Simulation summary

amorphous In-Ga oxide (In:Ga = 3:1), O atom (bonded to 4 In; to 3 In without the defect; 2.47 Å from the defect) at interstitial H (charge -1; as H on metal; nearest metals In at 1.8 Å, In at 2.0 Å, Ga at 2.4 Å, In at 2.9 Å and In at 3.5 Å)
functional: r2SCAN
remark: not checked against measurements; a learned potential made the glass; usually not the lowest form at this charge; includes a lasting rearrangement of the glass; without the cell's charged background, about 0.2 eV higher per unit of positive charge; with the core hole its sign may differ
initial-state ΔBE(O 1s) vs. the O mean in the defect-free film: 0.10 eV
initial-state chemical shift of the O 1s XPS binding energy from the same atom's defect-free value: -0.01 eV

an extra Ru atom in organosilicate glass (SiCOH) with CH2 as a quarter of its bridges, charge 0, mean over cells
functional: r2SCAN
remark: not checked against measurements; the glass is a bond-switching model
ΔE‡ for 10 Å migration from the lowest-energy site: 1.81 eV

180-degree domain wall lying in the (100) plane of tetragonal BaTiO$_{3}$, in-plane strain η$_{1}$ = η$_{2}$ = -3% (Voigt), polar axis along 3
functional: r2SCAN+rVV10
average titanium bond length within a domain: 1.913 Å
average barium bond length within a domain: 2.831 Å
mean bond length d$_{av}$ of Ti in the domain-wall layer: 1.914 Å
mean bond length d$_{av}$ of Ba in the domain-wall layer: 2.830 Å
⟨d(Ba)⟩, saddle point of wall motion: 2.829 Å
⟨d(Ti)⟩, saddle point of wall motion: 1.995 Å

YAG (Y$_{3}$Al$_{5}$O$_{12}$) in Ia$\bar{3}$d, cubic, $\mathrm{Zr_{Al}}$, at the 16a Wyckoff position with 6 O nearest neighbours, average distance 1.92 Å
functional: r2SCAN
Q$_{Bader}$(Zr), q = +1: 2.69 e

otherwise clean (11$\bar{2}$0)-oriented GaN surface, reaction CH3* → CH2* + H* (decomposition of an adsorbed fragment; the group's H moves to a surface N atom that is three or more bonds from its site, and its C atom bonds to a surface Ga atom that is two bonds from its site) at two bonded surface atoms (Ga-CH3 and N-H), 1.14 nm² simulation cell
functional: r2SCAN+rVV10
remark: a structure isn't fully relaxed
ΔZPE‡: -0.11 eV

clean Cu(111), reaction [C6H6N]* + SiH2I2 → I* + [C6H6N]SiH2I at a full inhibitor layer of aniline (bound by aniline → C6H6N* + ½ H2; 5.4 per nm²), less one molecule per cell,, 1.48 nm² periodic slab model
functional: rev-vdW-DF2//r2SCAN+rVV10
remark: not checked against measurements
ΔE$_{r}$ for forming the adsorbed products from the non-interacting reactants: -2.09 eV
reaction energy from the separated reactants to the separated products: -1.55 eV

ZB InP, $\mathrm{Na_{i}}$, under the most favourable growth conditions for the dopant, Δμ_Na = -0.6 eV relative to the elemental phase
functional: r2SCAN+rVV10 with HSE06 band edges
remark: a lower state may be missing; not checked against measurements
ΔE$_{f}$(q = +1) with the Fermi energy at the VBM: -0.19 eV
formation energy with the Fermi level at midgap: 0.52 eV

clean Co(0001), ordered monolayer of the alcohol C4H10O (R-OH → RO* + ½ H2, R = butyl), 3.81 molecules/nm², 1 per cell
functional: BEEF-vdW on rev-vdW-DF2 geometries
remark: not checked against measurements
SAM formation energy per molecule vs the unfunctionalized surface and gas-phase precursor (negative if exothermic): -0.72 eV
work function of the surface without the monolayer: 5.13 eV

aqueous Ge(OH)$_{3}$-OGeH$_{3}$ + F⁻ reaction (Ge–O cleavage, GeO$_{2}$ cluster model), 3 extra explicit H2O, [etchant] = 1 M, associative pathway
functional: ωB97M-V/SMD//B3LYP-D4
remark: this method missed its lab check
Gibbs free energy barrier at 25 °C (largest rise from the reactants or any preceding minimum): 73.2 kJ/mol
log10(k$_{Eyring}$/s⁻¹) per bond at 25 °C with 1 mol/L etchant: 0.0
log_10 of the per-bond second-order Eyring rate constant (M⁻¹ s⁻¹) at 25 °C in the dilute limit: 0.0

WSi$_{2}$ in I4/mmm, tetragonal, B bound to the W vacancy, B with 4 Si and 3 W neighbors, incl. vacancy formation, μ_B from B$_{2}$H$_{6}$ with H$_{2}$ released, μ_W from pure W
functional: r2SCAN+rVV10 on rescaled r2SCAN geometries
remark: not checked against measurements; vacancy energies converge slowly with the cell's size in this crystal
solution energy without ZPE correction: 5.30 eV
ΔE$_{sol}$ (with r2SCAN ZPE correction): 4.98 eV

amorphous In-Zn oxide (In:Zn = 1:3), Zn atom (bonded to 4 O; 2.33 Å from the defect) at interstitial H (charge +1; as a hydroxyl; nearest metals Zn at 2.3 Å, In at 2.7 Å, Zn at 2.7 Å, Zn at 2.8 Å and In at 2.8 Å)
functional: LAK on r2SCAN geometries
remark: such values missed their lab check; a learned potential made the glass
⁶⁷Zn quadrupole coupling constant (C_Q): 27.8 MHz

Fe-for-Pt substitution in a freestanding 1T-phase PtSe$_{2}$ monolayer
functional: rev-vdW-DF2
remark: a lower bound, as the guest's own compounds aren't counted; not checked against measurements
formation energy at q = 0 under platinum-rich conditions with body-centered cubic iron as the Fe source: 0.82 eV
formation energy at q = 0 under selenium-rich conditions with body-centered cubic iron as the Fe source: -0.05 eV

D022-TiGa$_{3}$ in I4/mmm, tetragonal, structure optimized with r2SCAN
functional: r2SCAN
G/A (ballistic) across (001): 0.495 ×10¹⁵ S/m²
G/A (ballistic) across (100): 0.547 ×10¹⁵ S/m²
G/A (ballistic) across (110): 0.499 ×10¹⁵ S/m²
G/A (ballistic) across (101): 0.548 ×10¹⁵ S/m²
G/A (ballistic) across (111): 0.504 ×10¹⁵ S/m²

MoI$_{4}$(a) + H(a) → MoI$_{3}$(a) + HI(a) on tetragonal MoSi$_{2}$(112) (Si-terminated)
functional: RPBE//rev-vdW-DF2
remark: close to its periodic image, so may depend on the cell's size; further bonds break past the saddle
activation barrier with respect to the separately adsorbed reactants: 1.83 eV

Ge–H bond oxidation in Ge(GeH$_{3}$)F$_{2}$-H (germanium cluster model) by aqueous H$_{2}$O$_{2}$, stepwise oxidative pathway, 1 M etchant, 3 added explicit waters
functional: ωB97M-V/C-PCM//B3LYP-D4
remark: this method missed its lab check; in ωB97M-V/SMD it lies below a neighboring minimum, so is no barrier from that side
Gibbs activation energy ΔG‡ of TS1 measured from the separate reactants (2 H transfers with formation of the Ge-O bond, 25 °C): 53.3 kJ/mol

bare non-crystalline InGaZnO$_{4}$, surface Zn atom (bonded to 3 O, and to O of the adsorbate; 1.5 Å below the adsorbate-free surface's top heavy atom) beside intact adsorbed CO2, adsorbate coverage of 0.86 per nm²
functional: HSE06 ΔSCF on r2SCAN+rVV10 geometries
remark: its lab check passed, but had no case like this; one small patch, and a learned potential made the glass; a bond of the surface opens
Zn 2p3/2 binding energy shift relative to the substrate peak: 0.33 eV